First-principles data

zinc-blende AlP (F-43m), interstitial Mn, with the pure elements as reservoirs
functional: rev-vdW-DF2 with HSE06 band edges
remark: a lower state may be missing; not checked against measurements
formation energy with Fermi level in mid gap: 1.65 eV
most stable charge with Fermi level in mid gap: 1 e

Si-N bond scission by aqueous H3PO4 in Si(OH)3-NHSiH3 (a model cluster for Si3N4), no extra explicit waters, [etchant] = 1 mol/L, by an associative mechanism
functional: ωB97M-V/SMD//B3LYP-D4
remark: this method missed its lab check
electronic energy of the reactant complex relative to the separated reactants: -42.2 kJ/mol
electronic energy of the first transition state relative to the separated reactants (Si-O forms): -29.6 kJ/mol
electronic energy of the intermediate relative to the separated reactants (adduct): -75.2 kJ/mol
electronic energy of the second transition state relative to the separated reactants (Si-N breaks): -45.0 kJ/mol
electronic energy of the product complex relative to the separated reactants: -103.7 kJ/mol

orthorhombic (Pca2_1) ZrO2(111) ferroelectric capacitor with Ru(0001) electrodes at zero bias, 6 cation planes thick, hcp Ru strained to fit the film, abrupt single-domain model, polarization counted from cubic fluorite, with 1/2 H added for each outermost cation at its top interface
functional: RPBE on r²SCAN+rVV10 geometries
remark: not checked against measurements; such voltages were far off in lab checks, mostly with the wrong sign
built-in voltage (top electron barrier minus bottom, at zero displacement field): -0.02 V

amorphous HfO2 with 6.7 OH per nm², surface O atom (bonded to 2 Hf, and to Zn of the adsorbate; 1.0 Å below the adsorbate-free surface's top heavy atom) beside the adsorbed product of the step O-H* + ZnEt2 → O-ZnEt* + C2H6, coverage 0.84 per nm²
functional: r²SCAN on r²SCAN+rVV10 geometries
remark: one small patch, and a learned potential made the glass; the product may have lower forms
Bader charge of O (ground state): -1.30 e
Bader charge of O (with the core hole, counting its charge): -0.78 e

a (001) superlattice of anatase TiO2 and HfO2, 2 and 1 cation planes in turn, stress-free, space group C2/c
functional: HSE06 on r²SCAN+rVV10 geometries
remark: not checked against measurements
computed band gap: 3.92 eV

pseudomorphic Al0.25Ga0.75N on GaN(0001), Ga atom (bonded to 3 N at 1.95 to 2.00 Å; 1.9 Å from the defect's centre; 6.3 Å into the GaN from the interface at the Ga face (0001) of GaN) at an N vacancy (charge 0; spin moment 1 μB; 6.2 Å into the GaN from the interface at the N face (000-1) of GaN) in a stack
functional: DFT-HSE06
remark: one small model of the interface; the alloy is an ordered stand-in
intrinsic-atomic-orbital (IAO) charge of Ga (ground state): 0.63 e

bare Co(0001), surface Co atom (bonded to 9 Co, and to C and Al of the adsorbate; 0.1 Å above the adsorbate-free surface's top heavy atom) beside intact adsorbed AlMe2Cl, coverage 1.19 per nm²
functional: r²SCAN+rVV10
remark: partly dissociated, with a bond stretched by over 18%; at best metastable, as a reacted form is lower
shortest bond length Co-Co: 2.41 Å
longest bond length Co-Co: 2.55 Å
bond length Co-C (to the adsorbate): 2.11 Å
bond length Co-Al (to the adsorbate): 2.38 Å

AlN (P6_3mc), cleavage fracture along a (10-10) sheet of Fe_i defects, wurtzite phase, Fe areal density 1.62 nm⁻², i.e. 1 per 4 in-plane primitive cells, no net charge, cleavage between atomic layers separated by 1.79 Å, mixed Al/N termination on each side
functional: DFT-r2SCAN
remark: not checked against measurements; may depend on the slab's thickness
change in the relaxed work of separation per Fe atom (its segregation energy from the crystal to the new surface, negative if it embrittles): -4.70 eV
relative change in the relaxed work of separation (from the pure crystal's): -25.2 %
relaxed work of separation (both faces together): 3.62 J/m²

gaseous trifluoroacetic acid (CF3COOH), C atom (bonded to 2 O and C), single molecule in vacuum
functional: CCSD(T) with a fixed core hole on r²SCAN+rVV10 geometries
core-level C 1s binding-energy shift (relative to C bonded to 4 H in gaseous CH4): 5.70 eV

gaseous NbBr, name: niobium monobromide
functional: binary-encounter-Bethe (BEB) theory on G0W0 levels//ωB97X-D3(BJ)
remark: not checked against measurements
total electron-impact ionization cross section at 8 eV: 0.229 Å²
total electron-impact ionization cross section at 10 eV: 1.22 Å²
total electron-impact ionization cross section at 12 eV: 2.70 Å²
total electron-impact ionization cross section at 15 eV: 5.00 Å²
total electron-impact ionization cross section at 20 eV: 7.68 Å²
total electron-impact ionization cross section at 30 eV: 10.4 Å²

WN (Pm-3m), V_W–O complex, O with 3 NN W, host N off-site, incl. E_f(V_W) relative to pure W, O uptake from H2O giving off H2
functional: DFT-r2SCAN
remark: not checked against measurements
solution energy (without zero-point energy): 2.06 eV
solution energy (with zero-point energy): 1.85 eV

amorphous Ir45Ta55 with one added Pt atom, geometry-optimized from the largest cavities, site average
functional: DFT-r2SCAN
remark: a learned potential made the glass
Bader charge of Pt (at rest): -1.29 e
Bader volume of Pt (at rest): 19.3 Å³
magnetic moment of Pt (at rest): 0 μB
distance from Pt to its nearest atom (at rest): 2.56 Å

GaP, (Te_P + H_i) complex, charge +1, spin 1/2, about Cs symmetry, nucleus: Ga with 4 P at 2.34 to 2.38 Å and 1 H at 2.56 Å, 3.92 Å from the atom with the most spin, mean of 2 alike
functional: DD-PBE0 on HSE06 geometries
remark: this charge is never the stable one
net spin on the atom (in its Voronoi cell): 0.033 electrons

SiCl4* dissociation into SiCl3* and Cl* on Si-terminated TaSi2(10-12) with 17.7 preadsorbed Ta atoms per nm², supercell area of 1.53 nm²
functional: r²SCAN+rVV10//rev-vdW-DF2
remark: the same calculation in rev-vdW-DF2 missed its lab check on clean surfaces' barriers; the layer has a lower arrangement that the search missed; the surface itself rearranges; the path may rise further; only an estimate, as no saddle converged; further bonds break past the saddle
energy of the transition state relative to the gas-phase reactant: -0.91 eV

CCCHC(CF2)O adsorbed on θ-CuAl2(101) (Al/Cu-terminated)
functional: RPBE//rev-vdW-DF2
remark: the same calculation in rev-vdW-DF2 missed its lab check
formation energy (against CH4(g), H2O(g), HF(g) and H2(g)): 10.07 eV

near-interface As vacancy at Al2O3 on cation-terminated In0.5Ga0.5As(001), d = 4.9 Å from interface 1 on the In0.5Ga0.5As side, upper In0.5Ga0.5As (001) face with cation termination contacting Al2O3, 2×Ga + 2×In coordination
functional: TASK
remark: one site in one model; the defect moves or rebonds away from this site; includes a wider rearrangement of the stack; the same calculation in HSE06 missed its lab check
effective correlation energy U (charge -2): -0.04 eV

monoclinic As2Se3 (P2_1/c), Ir_As, Wyckoff 4e, CN = 3 (Se), ⟨d⟩ = 2.43 Å, μ = μ(pure element) for each species
functional: DFT-HSE06
remark: a lower state may be missing; a hybrid suits this metal reservoir poorly; not checked against measurements
formation energy with Fermi level at valence band top (charge -3): 5.77 eV

luzonite Ga0.75Al0.25As (P-43m), Ge_Ga, alloy with ordered site occupancies
functional: r²SCAN with HSE06 band edges + a hydrogenic model with r²SCAN's band mass
remark: this method missed its lab check
transition level above valence band (+1/0): 1.66 eV
transition level below conduction band (+1/0): 0.01 eV

Ru substituting for Al at the coincidence interface of Al-terminated θ-CuAl2(001) with Ti(0001), solute replacing Al at its most open site, area per solute 1.08 nm², 3:15 surface unit-cell matching, misorientation 15°, Ti ε = 0.1% / -3.6%
functional: DFT-r2SCAN
remark: not checked against measurements; an idealized interface, with no sites tried inside the Ti; the partner has distorted; the host has moments that may be an artifact; the interface was relaxed in a higher electronic state
segregation energy from a substitutional site in bulk CuAl2 (negative if bound): -0.58 eV

α-cristobalite SiO2 (101) with silanol number αOH = 4.9 nm⁻² (single silanols), C atom (in C5H15N2O3Sn; bonded to 3 H and N; one of 4 alike) of the adsorbed product of the step O-SnMe(NMe2)2* + O3 → O-Sn(NMe2)2(OOOMe)* (earlier: SnMe(NMe2)3 binds at O-H and loses NMe2 as HNMe2), 0.61 nm⁻² coverage
functional: HSE06 ΔSCF on r²SCAN+rVV10 geometries
remark: its lab check passed, but had no case like this; the product may have lower forms
core-level C 1s binding energy (from the vacuum level of the adsorbate-free surface, calibrated to one measured line): 291.46 eV

Si dangling bond with two Si and one O back bonds near the Si(001)/Al2O3 interface, 0.6 Å into the Si from interface 2, the lower (001) face of Si against Al2O3, total charge 0, reaction: Si-H + H′2 → Si-H′ + HH′
functional: HISS + transition-state theory with a kT/h prefactor
remark: one path at one site in one model; the same calculation in HSE06 missed its lab check
log10 of the zero-point-corrected forward rate per second (at 125 °C): -14.8
log10 of the zero-point-corrected forward rate per second (at 400 °C): -3.2
log10 of the zero-point-corrected reverse rate per second (at 125 °C): -14.7
log10 of the zero-point-corrected reverse rate per second (at 400 °C): -3.2

monoclinic P21/c ZrO2 co-doped with Ba (6.25%) and W (6.25%) on the cation sublattice, zero stress, one Zr28Ba2W2O64 special quasirandom structure (SQS)
functional: DFT-r2SCAN
remark: not checked against measurements
energy relative to the polar Pca21 phase: -32.2 meV per formula unit

Al-site Ti at the commensurate RuAl(110)/TiN(111) heterointerface, N-terminated on the TiN side, 1 solute per 1.64 nm², 13:21 surface unit cell match, twist angle 11.3°, TiN strain 1.7% and -1.2%
functional: DFT-r2SCAN
remark: this method missed its lab check; an idealized interface, with no sites tried inside the TiN; the host has moments that may be an artifact; may not be fully relaxed
Rice-Wang change in the work of separation per solute atom (negative if embrittling) (solute on the TiN fracture surface): 0.51 eV
change in the work of separation per area (solute on the TiN fracture surface): 0.05 J/m²

heavily Mg-doped InAlP2 (P-4m2) with 6.25% substitution on the In sublattice (6.8×10²⁰ cm⁻³), ordered alloy supercell, periodic charge-neutral doping, pristine r2SCAN lattice constants, SOC not included
functional: DFT-r2SCAN
remark: the same calculation in HSE06 missed its lab check
optical effective mass along c (undoped host with as many holes in rigid bands): 0.747 m_e
optical effective mass perpendicular to c (undoped host with as many holes in rigid bands): 0.625 m_e